Within ωB97M-V//ωB97X-D3(BJ), gaseous WH5 (name: tungsten pentahydride) is found to have an energy change on relaxation and rearrangement of the cation after vertical ionization of -0.30 eV and an E(anion//anion) − E(anion//neutral) of -0.41 eV.